Calculated properties

LDA run on orthorhombic PAsO4 (Pnma, no. 62) finished: calculated direct gap Eg,dir = 4.734 eV